At the PET-OMat, anharmonic (SCPH), on a structure that the potential relaxed and DFT didn't level, NdRu₃B₂ [P6/mmm, no. 191] (temperature: 300) shows a MLIP-based SCPH lowest static phonon frequency of the superlattice at 300 K of 43 cm^-1, a lowest static phonon frequency among unit-cell-doubling modes at 300 K from SCPH using a machine-learning interatomic potential of 48 cm^-1, an anharmonicity measure σ including zero-point motion at 300 K from SCPH with a machine-learned potential of 0.23, a vibrational free energy at 300 K from SCPH with a machine-learned potential of 1.5 meV atom⁻¹, a dynamical stabilization temperature (SCPH, machine-learned potential) of 0.0 K and a σ^A (300 K, SCPH, MLIP, no zero-point motion) of 0.21.
At the rev-vdW-DF2 level, Nb₃C₂ [R3̄m, no. 166] shows an E_f of -0.61 eV per atom.
According to r²SCAN0, Ba2SiO4 [I4/mmm] has an ion-clamped dielectric constant of 3.62, a min. optical phonon freq. (Γ point) of -257 cm^-1 and a maximum zone-center phonon frequency with LO-TO splitting of 846 cm^-1.
At the r²SCAN level, NaZn₂InTe₄ [I4̄2m, no. 121] shows a r2SCAN phonon thermal conductivity in the a direction at 300 K from Boltzmann transport theory of 2.21 W m⁻¹ K⁻¹, a phonon thermal conductivity along b at 300 K from r²SCAN Boltzmann transport calculations of 2.21 W m⁻¹ K⁻¹, a r2SCAN BTE lattice thermal conductivity along c at 300 K of 1.86 W m⁻¹ K⁻¹, a mean free path above which phonons carry half of the heat at 300 K (Boltzmann transport, r²SCAN) of 32.6 nm, a r2SCAN-BTE orientationally averaged lattice thermal conductivity at 300 K in the isotopically pure limit of 2.11 W m⁻¹ K⁻¹ and a four-phonon scattering fraction for heat-carrying modes at 300 K from the Boltzmann transport equation with r2SCAN of 19.9 %.
At the r²SCAN+DMFT at 600 K with a fixed double counting, paramagnetic, from the conductivity under 0.5 eV level, TaMn₃ [Fm3̄m, no. 225] (double counting: fixed, bands: r2scan, kelvin: 600, wavelength: 5000) shows a plasma energy from the DMFT conductivity integrated up to 0.5 eV of 4.63 eV.
At the r²SCAN+U level, Li₂Cr(CO₃)(PO₄) [P2₁, no. 4] shows a d_33,max of 2.2 pC/N, a highest longitudinal piezoelectric stress constant of 0.11 C m⁻², a maximum effective transverse piezoelectric coefficient e31,f of 0.21 C m⁻², a hydrostatic charge constant (d_h) of 0.2 pC/N, a lowest principal piezoelectric d coefficient (E ∥ polar axis) of -0.7 pC/N and a maximum shear piezoelectric coefficient of 5.3 pC/N.
At the TASK level, ordered HgGeAs₀.₅P₁.₅ [C2, no. 5] shows a calculated min. direct gap minus E_g (TASK mGGA) of 0.00 eV.
At the r²SCAN level, MgHf₃N₄ [Pm3̄m, no. 221] shows a ΔR between polarizations at 633 nm of 0 points, a mean interband contribution to Im ε between 800 and 2500 nm of 0.4, a spectrally averaged (700–1350 nm) volume-normalised absorption of a small nanosphere in water of 4.8 μm² per μm³ and a spectrally averaged (400–700 nm) volume-normalised absorption of a small nanosphere in water of 48.4 μm² per μm³.
At the r²SCAN level, BaGeS3 [P21/c] shows a B_0 of 28 GPa.
According to r²SCAN, the (0001) surface plane of Ca₃SnSe₄ [R3̄m, no. 166] (remark: may be polar) has a γ_surf of 1.64 J m-2.
According to r²SCAN+U, CaCu₂Sc₂O₆ [I4/mmm, no. 139] has an E_f of -2.39 eV per atom.
At the r²SCAN level, SrTcN₃ [C2/c, no. 15] shows a volumetric mass density of 4.56 g/cm3, an energy above the convex hull of competing phases of 85 meV atom⁻¹ and an atomisation energy per atom of 5.01 eV per atom.
According to r²SCAN, Sc4CoRu [I422] has a volumetric mass density of 4.90 g/cm3, an energy above the convex hull of competing phases of 68 meV atom⁻¹, an atomisation energy per atom of 4.81 eV per atom and a density of states at the Fermi energy of 0.85 per eV per atom.
According to G₀W₀@PBEsol, α-yttrium trialuminide (start: PBEsol) has a τ_e at 2 eV (G₀W₀, PBEsol starting point) of 13.7 fs, an electron inelastic mean free path at 2 eV (G0W0 on top of PBEsol) of 7.4 nm, a PBEsol+G0W0 quasiparticle lifetime of holes 2 eV below the Fermi level of 7.4 fs, a hot-hole inelastic scattering length at 2 eV by G0W0 starting from PBEsol of 4.0 nm and an electron inelastic mean free path at 5 eV (G0W0 on top of PBEsol) of 1.1 nm.
According to r²SCAN+rVV10, the (011) surface plane of tin selenohypodiphosphate (Sn₂P₂Se₆) [Pc, no. 7] has a γ_surf of 0.26 J m-2.
According to r²SCAN+U, Zn3CoFe8O16 [Cm] has a volumetric mass density of 5.29 g/cm3 and an energy above the convex hull of competing phases of 6 meV atom⁻¹.
At the r²SCAN+U level, wilhelmkleinite (ZnFe₂(AsO₄)₂(OH)₂) shows a largest atom-resolved magnetic moment of 3.96 μB, a magnetization of 0.00 T and a min(E_non-FM) − E_FM of -44 meV per magnetic atom.
At the an optimally tuned hybrid (PBE-based) level, BiIrSe [P2₁3, no. 198] shows a tuned short-range exact-exchange admixture of 16.4 % and a spread of the Wannier function used for tuning of 5.01 Å².
According to r²SCAN+rVV10, Ti₂NbBi [P4/mmm, no. 123] has a volume of 18.7 A^3/atom.
At the r²SCAN+rVV10 level, Y2Bi [P4/nmm] shows a B_0 of 60 GPa.
According to r²SCAN, strontium magnesium tungstate (Sr₂MgWO₆) [C2/m, no. 12] has a net magnetization of 0.00 μ_B/atom.
According to r²SCAN+rVV10, AgGa₂AsSe₂ [I4̄m2, no. 119] has a volumetric mass density of 5.57 g/cm3, an energy above the convex hull of competing phases of 24 meV atom⁻¹ and an atomisation energy per atom of 3.42 eV per atom.
According to HSE, tetragonal strontium tungstate has a HSE06 Fermi surface complexity factor for electrons of 1.2, a HSE06 conduction-band effective mass in the light-mass direction of 2.45 m₀, a HSE06 electron effective mass along the heaviest direction of 9.61 m₀, a smallest HSE06 direct gap between the first and second conduction bands near the band edge of 0.00 eV, an assured HSE06 conduction-band complexity factor of 1.2 and an assured m*_DOS,e (HSE06) of 3.19 m₀.
According to r²SCAN, hexagonal zirconium monophosphide has an E_f of -1.56 eV per atom.